First-principles data

- single Se atom interacting with a perfect free-standing monolayer of 1H-WS2: HSE06-D3(BJ) on r2SCAN+rVV10 geometries (remark: barely checked against measurements) energy required to remove the atom from its most stable site to the free-atom state 1.46 eV
- clean Cu(100) surface, Al atom (in C2H6Al; bonded to 2 C, and to 4 Cu of the surface) of the adsorbed product of the step AlMe3 → AlMe2* + Me*, at a coverage of 0.99/nm²: PBEsol ΔSCF on r2SCAN+rVV10 geometries (remark: its lab check passed, but had no case like this; its calibration, in a metal, may not carry over; the product may have lower forms) BE(Al 2p3/2) relative to the Fermi edge with single-line experimental calibration 72.39 eV
- β-Si3N4 (P63/m, No. 176), Ge–P complex (Ge_Si–P_Si), total magnetization (μB): 1 for q = -2, 0 for q = -3: DD-r2SCAN (remark: it has rearranged away from the named sites; one charge is never the lowest (negative U); the pair isn't bound at some charges; such values missed their lab check) vertical emission energy for radiative capture of an electron by the defect in charge state -2 0.32 eV, E_abs for electron photoemission to the conduction band from q = -3 (vertical) 3.06 eV, vertical transition energy for radiative hole capture, initial charge state -3 3.89 eV, E_opt (vertical), hole photoionization to the valence band from charge -2 6.63 eV
- 4H-SiC, C–C complex (C_Si–C_Si), 4H polytype, charge state +1, S = 1/2, both on quasi-cubic Si sites, approximately C1 symmetry: HSE06 net unpaired spin on all carbon atoms combined 0.94 electrons, net unpaired spin on all silicon atoms combined 0.07 electrons